amorphous SiO₂ surface with an OH density of 4.1 nm⁻², full inhibitor layer of ethanol (bound by EtOH + OH* → C2H5O* + H2O), A = 1.45 nm², θ = 3.4 molecules nm⁻² by r2SCAN+rVV10 (remark: one patch of a glass that a learned potential made; the slab has a lower form; this layer may not form) -> average O-Si distance in the surface bonds 1.61 Å, mean Bader charge of the largest adsorbed fragment of a molecule -0.82 e, supercell dipole moment change from the uninhibited surface, positive when the positive end points to the vacuum 0.59 e Å